Calculated properties

Formula; Symmetry; Theory; Formation energy [eV/atom]
Ba2NaO6Cl; No. 225; PBE+D3(BJ); -1.56